Calculated properties

We ran rev-vdW-DF2 on Rh self-diffusion in bulk Rh (remark: the same calculation in r2SCAN missed its lab check) and found that its migration barrier of the Rh vacancy is 1.88 eV and its migration barrier of the Rh self-interstitial is 0.22 eV.